Calculations on hexagonal antiperovskite Ba$_{3}$BiN with r2SCAN shifted to the HSE06 gap + SOC yield a calculated E$_{onset}$ − E$_{g}$ of 0.07 eV, an energy at which direct absorption first reaches 10 per micrometre of 1.72 eV, a direct optical absorption coefficient α at λ = 589 nm of 19 per μm and an ideal solar cell efficiency for a 0.5 μm thick absorber with direct absorption only of 30.5 %. Calculations on LaY$_{3}$Ag$_{2}$ [P4/mmm, #123] with r2SCAN meta-GGA yield a volume of 28 A^3/atom.